Calculated properties

* Ga2 Zn3 (R3̄m): r2SCAN meta-GGA unscreened Drude plasma energy 10.28 eV, unscreened plasma energy (minimum over polarisation directions) 9.49 eV, position of the lowest plasmon resonance 13.06 eV, LSPR quality factor −ε′/ε″ (λ = 633 nm) 2.3, αs (opaque sample) 9 %, luminous transmittance T_lum for a 10 nm thin film 9 %
* Ge2 Sr3 Zn3 (Cmcm): r2SCAN meta-GGA unscreened Drude plasma energy 2.13 eV, unscreened plasma energy (minimum over polarisation directions) 1.63 eV, position of the lowest plasmon resonance 11.53 eV, αs (opaque sample) 52 %, luminous transmittance T_lum for a 10 nm thin film 29 %, width of the hyperbolic frequency range 0.00 eV
* Al1 Cu2 La2 (P4/mbm): r2SCAN meta-GGA unscreened Drude plasma energy 3.36 eV, unscreened plasma energy (minimum over polarisation directions) 3.12 eV, position of the lowest plasmon resonance 12.17 eV, LSPR quality factor −ε′/ε″ (λ = 633 nm) 0.11, αs (opaque sample) 40 %, luminous transmittance T_lum for a 10 nm thin film 26 %
* Ca2Mg3Ir2 (C2/m): r2SCAN meta-GGA unscreened Drude plasma energy 3.73 eV, unscreened plasma energy (minimum over polarisation directions) 3.22 eV, position of the lowest plasmon resonance 8.54 eV, LSPR quality factor −ε′/ε″ (λ = 633 nm) 0.47, αs (opaque sample) 40 %, luminous transmittance T_lum for a 10 nm thin film 35 %
* Ag1 Ba2 Sb4 Zn3 (P4̄m2): r2SCAN+rVV10 unscreened Drude plasma energy 4.70 eV, unscreened plasma energy (minimum over polarisation directions) 0.70 eV, position of the lowest plasmon resonance 11.71 eV, αs (opaque sample) 48 %, luminous transmittance T_lum for a 10 nm thin film 28 %, width of the hyperbolic frequency range 0.82 eV
* Ca1 Co1 Mn1 P2 (I4̄m2): r2SCAN meta-GGA unscreened Drude plasma energy 2.90 eV, unscreened plasma energy (minimum over polarisation directions) 2.82 eV, position of the lowest plasmon resonance 18.19 eV, αs (opaque sample) 53 %, luminous transmittance T_lum for a 10 nm thin film 36 %, width of the hyperbolic frequency range 0.00 eV
* TaNi2Se2S (P21/m): r2SCAN+rVV10 unscreened Drude plasma energy 1.73 eV, unscreened plasma energy (minimum over polarisation directions) 0.96 eV, position of the lowest plasmon resonance 20.44 eV, αs (opaque sample) 63 %, luminous transmittance T_lum for a 10 nm thin film 36 %, width of the hyperbolic frequency range 0.00 eV
* Cr8 Mo1 Ta3 (P3m1): r2SCAN meta-GGA unscreened Drude plasma energy 2.80 eV, position of the lowest plasmon resonance 10.23 eV, αs (opaque sample) 38 %, luminous transmittance T_lum for a 10 nm thin film 10 %, width of the hyperbolic frequency range 0.00 eV, average imaginary part of the interband relative permittivity (800–2500 nm) 50